First-principles data

We ran Boltzmann equation in r²SCAN on theta-aluminum(III) oxide and found that its share of the lattice thermal conductivity that is tunnelling between modes at 600 K by the Boltzmann equation in r2SCAN is 5.00 %, its ratio of the best direction's lattice thermal conductivity to the worst's at 600 K by the Boltzmann equation in r2SCAN is 1.79, its lattice thermal conductivity in its worst direction at 600 K by the Boltzmann equation in r2SCAN is 12.58 W/(m K), its mean width of the phonons, as a share of their frequency, at 600 K by the Boltzmann equation in r2SCAN is 1.60 % and its mean lattice thermal conductivity in r2SCAN at 600 K is 16.9 W/(m K).
We ran Boltzmann equation in r²SCAN on columbite magnesium metaniobate and found that its share of the lattice thermal conductivity that is tunnelling between modes at 600 K by the Boltzmann equation in r2SCAN is 26.68 %, its ratio of the best direction's lattice thermal conductivity to the worst's at 600 K by the Boltzmann equation in r2SCAN is 1.59, its lattice thermal conductivity in its worst direction at 600 K by the Boltzmann equation in r2SCAN is 2.72 W/(m K), its mean width of the phonons, as a share of their frequency, at 600 K by the Boltzmann equation in r2SCAN is 3.90 % and its mean lattice thermal conductivity in r2SCAN at 600 K is 3.33 W/(m K).